{"compound": "pristine C54 TiSi2(001)", "system": "Se atom (in HSe; bonded to H, and to Si and Ti of the surface) of reacted H2Se (split into HSe (on Si and Ti) and H (on Si and Ti)), surface concentration Γ = 0.64 nm⁻²", "method": "r²SCAN ΔSCF on r²SCAN+rVV10 geometries", "remark": "its lab check passed, but had no case like this; the thin slab distorts; the surface is metastable, as it has a lower form; its calibration, in a metal, may not carry over; other products may be lower", "Se 3d5/2 BE (vs. EF, one-point calibration to experiment) [eV]": 54.85}